HfVO4 (Cmmm), -3% biaxial strain in the (001) plane by PBEsol -> longest distance from V to its first shell of neighbours 1.967 Å, strain normal to the (001) plane 2.604 %
CsPbI2Br (P4/mmm), at 1 GPa by PBEsol -> change in volume -4.616 %